Simulation summary

Formula; Space group; System; Functional; Result
Br6 Mg2 Mn1; R-3, #148; -; PBEsol+SOC; magnetic moment 0.56 μB per atom
Cu1 In5; P4/mmm, #123; -4.5% equibiaxial strain in (100); vdW-DF3-opt1; "density of states within about 0.2 eV of the Fermi level 0.414 states/eV per atom; mean in-plane stress, positive in tension -2.535 GPa"